First-principles data

We ran PET-MAD-S 1.6+D3(BJ) (machine-learned potential) on In4P2SbAs (P-4m2) (1 + 1 superlattice) and found that its elastic constant C44 is 34.88 GPa, its Poisson's ratio (Hill average) is 0.309, its Vickers hardness (empirical estimate) is 3.849 GPa, its longitudinal speed of sound in a polycrystal is 4.170 km/s, its transverse speed of sound in a polycrystal is 2.193 km/s and its elastic Debye temperature is 240.1 K.

We ran PBE+D3(BJ) on a sheet of PtSe2 (two layers, parallel, Se over a deeper Se) and found that its electron affinity is 4.58 eV.

We ran PBE on CoMoRu<sub>2</sub> (P-6m2) and found that its net moment is 0.37 μB/atom.

When a sheet of CrPCl is calculated with rev-vdW-DF2, the net moment is 0.67 μB/atom.